N vacancy near the interface of SiO2 on Si3N4 (model 2), 6.3 Å deep in the a-Si$_3$N$_4$ layer measured from interface 2, bonded to 3 Si by DFT-HSE06 (remark: one site in one model; a metastable level; the glass itself may hold the carrier; the defect moves or rebonds away from this site; not converged with the cell's size; this method missed its lab check) → optical (vertical) transition level ε$_{opt}$(-2→-3) with respect to the valence band maximum of amorphous Si$_3$N$_4$ 4.90 eV, lattice relaxation energy following the vertical -2 → -3 transition 0.94 eV, optical (vertical) transition level ε$_{opt}$(-3→-2) with respect to the valence band maximum of amorphous Si$_3$N$_4$ 2.77 eV, lattice relaxation energy following the vertical -3 → -2 transition 1.19 eV, ΔQ between the relaxed geometries of charge states -2 and -3 2.1 amu^½ Å
V_N defect in the interface region of a-Al$_2$O$_3$ on a-Si$_3$N$_4$, 5.2 Å deep in the a-Si$_3$N$_4$ layer measured from interface 2, bonded to 3 Si by DFT-HSE06 (remark: one site in one model; a metastable level; not converged with the cell's size; this method missed its lab check; includes rebonding) → optical (vertical) transition level ε$_{opt}$(-3→-2) with respect to the valence band maximum of amorphous Si$_3$N$_4$ 1.76 eV, lattice relaxation energy following the vertical -3 → -2 transition 0.41 eV, ΔQ between the relaxed geometries of charge states -2 and -3 7.0 amu^½ Å